Computed values

Compound, Space group, Case, Method, Result, observed
ScC3O6H3, R3m, -, DD-RSH-CAM, calculated smallest direct gap 7.563 eV, -
GeSi6C, P3m1, "biaxial ε_∥ = +0.5%, (0001) plane", GFN1-xTB (tight binding), calculated smallest direct gap 0.353 eV, -
aluminum phosphide (AlP), P42/mnm, uniaxial [001] strain of +1.5%, DFT-LDA, calculated smallest direct gap 1.474 eV, "unstrained AlP (zincblende, F-43m): smallest direct gap = 3.62 eV (300 K, excitonic gap, photoluminescence)"
Ti-Ir-Zn-Al compound TiIrZnAl, F-43m, -, HSE, calculated smallest direct gap 1.423 eV, -
Sr2Pb4Te5S, C2/m, on the lattice of Sr2Sn4Te5S, DFT-LDA, calculated smallest direct gap 1.094 eV, -
rhombohedral GeTe, -, pressure: 0.5 GPa, HSE, calculated smallest direct gap 0.983 eV, -
potassium sodium phosphide (KNa2P), Pmmn, "biaxial ε_∥ = -0.75%, (001) plane", HSE, calculated smallest direct gap 0.856 eV; elastic strain energy 0.336 meV/atom; ⟨σ_∥⟩ (tension positive) -0.256 GPa, -
magnesium zinc sulfide (MgZnS2), Pna21, "biaxial ε_∥ = -0.5%, (001) plane", r²SCAN+D4, calculated smallest direct gap 3.550 eV, -